Computed values

gas-phase reaction ZnH(OiPr) → ZnH2 + Me2CO | PBE0-D3(BJ) | absolute wavenumber of the transition state's imaginary normal mode: 609 cm-1 | interatomic distance between carbon and hydrogen in the transition state, for the bond that breaks: 1.698 Å | interatomic distance between zinc and oxygen in the transition state, for the bond that breaks: 2.017 Å | R_TS(Zn-H) for bond formation: 1.645 Å
the aqueous cleavage of the Si-O bond of Si(OH)3-OCH3 (a cluster model of deposited SiO2) by water, 3 further explicit waters, in pure water, associative path | ωB97M-V/SMD//B3LYP-D4 (remark: this method missed its lab check) | electronic energy of the product complex relative to the isolated reactants: -46.5 kJ mol⁻¹